First-principles data

1. gaseous Ni(allyl)(hfac), name: (allyl)(hexafluoroacetylacetonato)nickel: r²SCAN-D4//ωB97X-D3(BJ) (remark: not checked against measurements; the double hybrid and the other functionals disagree; this method's vertical and adiabatic electronic energies are in an impossible order, so at least one is poor) vertical IE 8.19 eV